Computed values

clean ruthenium (10$\bar{1}$0) surface, ordered monolayer of the carboxylic acid C5H10O2 (R-COOH → RCOO* + ½ H2, R = butyl) by rev-vdW-DF2 (remark: this kind of calculation missed its lab check) → packing density with the lower energy per molecule (3.49 vs. 4.36) 4.36 molecules/nm²
pristine p(2×2)-reconstructed Si(100) with buckled dimers, O atom (in O4Ru; bonded to Ru, and to Si of the surface; O-Ru 2.04 Å, O-surface Si 1.60 Å; one of 2 alike) of reacted RuO4 (inserted into a surface Si-Si bond), 0.85 nm⁻² coverage by PBEsol ΔSCF on r2SCAN+rVV10 geometries (remark: not checked against measurements; other products may be lower) → O 1s binding energy minus that of O bonded to Ru in gaseous RuO$_{4}$ -4.64 eV
wurtzite GaN (space group P63mc), Fe on Ga's site next to Mg on Ga's site, charge -1, spin 5/2, about Cs symmetry, nucleus: N with 3 Ga at 1.94 Å and 1 Fe at 1.98 Å, 1.98 Å from the atom with the most spin, mean of 2 alike by r2SCAN on HSE06 geometries (remark: in a test radical the isotropic part was over 25% off the all-electron value) → a$_{iso}$(¹⁴N) 6.13 MHz, ¹⁴N anisotropic hyperfine constant b (A∥ = a + 2b) 1.06 MHz
monoclinic ZrO$_{2}$, Nb-La pair ($\mathrm{Nb_{Zr}}$–$\mathrm{La_{Zr}}$), most favourable atomic arrangement for each defect charge by hybrid DFT (HSE06) (remark: the supercell may bias an open shell's anisotropy; not checked against measurements) → E$_{f}$(strained) − E$_{f}$(unstrained) for q = -1 at E$_{F}$ = E$_{VBM}$, hydrostatic ΔV/V$_{0}$ = -1.5% 202 meV, E$_{f}$(strained) − E$_{f}$(unstrained) for q = -1 at E$_{F}$ = E$_{VBM}$, hydrostatic ΔV/V$_{0}$ = +1.5% -206 meV, ΔE$_{form}$ (+2% biaxial strain, (001) plane, q = -1, E$_{F}$ at VBM) -451 meV, strain-induced shift in formation energy for charge state q = -1 with E$_{F}$ at the valence band maximum, uniaxial stress along [100], ε = -1% 96 meV, strain-induced shift in formation energy for charge state q = -1 with E$_{F}$ at the valence band maximum, uniaxial stress along [100], ε = +1% -103 meV
initial complex formed between Al(CH$_{3}$)$_{2}$Cl and CH$_{3}$SH in the gas phase before protolytic cleavage to Al(CH$_{3}$S)(CH$_{3}$)Cl and CH$_{4}$, calculated as a singlet by ωB97X-D3(BJ) → r(H–C) for the bond made in the reaction 3.56 angstrom, Mayer bond order of the H–C bond formed in the reaction 0.00
bare W(110), band of the bend of CH bonded to two C and Ru (the 6th highest in wavenumber of 6 such; 3 modes per cell) at the reacting site after the step RuCp2 → Ru(C5H5)* + C5H5*, 1.1 nm² cell by r2SCAN+rVV10 (remark: not checked against measurements; the product may have lower forms) → I$_{IR}$ per cell (E ⊥ surface) 57 km/mol
cubic NbC (space group Fm$\bar{3}$m), stretched along [100], otherwise unconstrained by DFT (PBEsol) (remark: past the first instability in r2SCAN) → true axial stress σ$_{t}$ under 7.5% tensile strain 33.7 GPa, true axial stress σ$_{t}$ under 10% tensile strain 38.9 GPa, true axial stress σ$_{t}$ under 12.5% tensile strain 41.9 GPa, true axial stress σ$_{t}$ under 15% tensile strain 43.1 GPa, true axial stress σ$_{t}$ under 17.5% tensile strain 43.1 GPa, true axial stress σ$_{t}$ under 20% tensile strain 42.2 GPa
β-Si$_{3}$N$_{4}$ (space group P6$_{3}$/m), Sc replacing Si ($\mathrm{Sc_{Si}}$), charge 0, spin 1/2, about Cs symmetry, nucleus: Si with 4 N at 1.71 to 1.74 Å, 1.74 Å from the atom with the most spin, the lower in isotropic coupling's size of 2 such by DD-PBE0 on HSE06 geometries (remark: the isotropic part lacks core polarization) → isotropic ²⁹Si hyperfine parameter A$_{iso}$ 24.2 MHz, anisotropic ²⁹Si hyperfine constant b (A∥ = a + 2b) 0.33 MHz
surface-hydroxylated α-Al$_{2}$O$_{3}$(0001) with bridge-bonded OH at an areal density of 15.3 nm⁻², band of the O-H stretch of hydrogen-bonded OH bonded to two Al (one mode per cell) at the reacting site after the step O-H* + Ru(EtCp)2 → O-Ru(EtCp)* + EtCpH, 1.4 nm² per periodic cell by r2SCAN+rVV10 (remark: such values missed their lab check in r2SCAN+rVV10; the product may have lower forms; rough for a hydrogen-bonded group) → anharmonic wavenumber estimated from a Morse potential 3544 cm-1
initially bare hexagonal La2O3(0001), after adsorbing 5.8 HF per nm², 1.20 nm² cell by r2SCAN+rVV10 (remark: a rebuilt layer, which a real surface needn't reach) → number of broken back bonds per cell 40
amorphous In-Ga oxide (In:Ga = 2:1), Ga atom (bonded to 5 O; 3.12 Å from the defect) at an O vacancy holding one H (charge -1; as H on metal; the missing O was bonded to 1 In and 2 Ga; nearest metals Ga at 1.7 Å, Ga at 1.9 Å, In at 1.9 Å, In at 3.2 Å and In at 3.3 Å) by HSE06 on r2SCAN geometries (remark: such values missed their lab check; a learned potential made the glass; it may ionize in a larger cell; metals trap two of the electrons, and in HSE06 such forms are almost never as stable as charge +1) → ⁷¹Ga quadrupole coupling constant (C_Q) 11.3 MHz
bare Ir(111) surface, O atom (bonded to C; O-C 1.14 Å; one of 2 alike) of intact adsorbed dicobalt hexacarbonyl tert-butylacetylene, 0.63 nm⁻² coverage by r2SCAN on r2SCAN+rVV10 geometries (remark: partly dissociated, with a bond stretched by over 18%; at best metastable, as a reacted form is lower) → atoms-in-molecules (AIM) charge on O in the ground state -1.12 e, range of initial-state O 1s core-level shifts among like atoms (max − min) 0.07 eV
cassiterite (SnO$_{2}$), Ru replacing Sn ($\mathrm{Ru_{Sn}}$), charge +1, spin 3/2, about D2h symmetry, nucleus: O with 1 Ru at 1.98 Å and 2 Sn at 2.11 Å, 1.98 Å from the atom with the most spin, mean of 2 alike by PBEsol on HSE06 geometries → isotropic hyperfine interaction with the oxygen-17 nucleus -0.63 MHz, anisotropic part b of the ¹⁷O hyperfine interaction (A∥ = a$_{iso}$ + 2b) -4.34 MHz, ¹⁷O NQCC 6.05 MHz, ∫(ρ↑ − ρ↓) dV over the atom's Voronoi cell 0.114 electrons
interstitial H in amorphous Sn-Zn oxide (Sn:Zn = 1:1) by HISS (remark: a learned potential made the glass; not checked against measurements) → site-to-site standard deviation of the minimum single-hop proton migration barrier to another O, q = +1 0.27 eV
hydroxylated monoclinic HfO$_{2}$($\bar{1}$11) surface (2.3 terminal OH/nm², 2.3 bridging OH/nm²), Si atom (bonded to F and 3 C) of intact adsorbed SiMe3F, 0.76 nm⁻² coverage by PBEsol ΔSCF on r2SCAN+rVV10 geometries (remark: its lab check passed, but had no case like this; at best metastable, as a reacted form is lower) → Si 2p3/2 core-level binding energy (CLBE, from the surface's pre-adsorption vacuum level, aligned to one measured peak) 106.99 eV
amorphous Ga-Zn oxide (Ga:Zn = 1:2), O atom (bonded to 4 Zn; to 3 Zn without the defect; 3.15 Å from the defect) at an O vacancy holding one H (charge +1; as H on metal; the missing O was bonded to 2 Ga and 1 Zn; nearest metals Ga at 2.1 Å, Zn at 2.3 Å, Ga at 2.4 Å, Ga at 3.0 Å and Zn at 3.2 Å) by DFT (r2SCAN) (remark: not checked against measurements; a learned potential made the glass; includes a lasting rearrangement of the glass; without the cell's charged background, about 0.2 eV higher per unit of positive charge; with the core hole its sign may differ) → ΔE$_{B}$(O 1s, initial state) with respect to the pristine-film O average 0.33 eV, change in the atom's initial-state O 1s binding energy on introducing the defect 0.86 eV